DFT results

1. Cd4SeTe3 (P-43m): GGA-PBEsol heat of formation -0.41 eV/atom